Simulation summary

compound  symmetry  system  functional  remark  result
the gas-phase ligand exchange Pt(CH3)2(cod) + AlH(CH3)2 → PtH(CH3)(cod) + Al(CH3)3  -  cod: 1,5-cyclooctadiene  ωB97M-V on a saddle from the learned potential OrbMol-v2  not checked against measurements; DFT didn't confirm this saddle  ΔE_el(separated reactants → TS) for step 2 of 2 on the singlet potential energy surface -76.6 kJ mol⁻¹
otherwise H-covered Si(110)  -  band of the bend of SiH bonded to Ge and two Si (2 modes per cell) beside the reacting site before the step BH3(g) → BH2* + H* (at two bonded surface atoms (bare Ge and bare Ge)), 1.3 nm² cell  PBEsol  -  intensity-weighted mean harmonic frequency 583 cm-1
SiH2Cl2 on OH/H-terminated AlN(10-10), one OH per top Al and one H per top N  -  not dissociated, surface concentration 1.08E14 cm-2  RPBE-D3//r²SCAN+rVV10  not checked against measurements; the surface is metastable, as it has a lower form  E_slab+ads − E_slab − E_ads,free -0.33 eV
ordered Hf0.5Zr0.5O2  No. 7  Ti_Hf-H_i, polar orthorhombic phase, Hf and Zr in alternate (001) planes, charge -3, spin 1, about C1 symmetry, nucleus: Zr with 7 O at 2.07 to 2.34 Å, 3.4 Å from the atom with the most spin  DD-PBE0 on HSE06 geometries  hardly checked against measurements for such a metal; the isotropic part is numerically unsure by about 3 MHz; the isotropic part lacks core polarization  ⁹¹Zr isotropic hyperfine coupling constant 1.39 MHz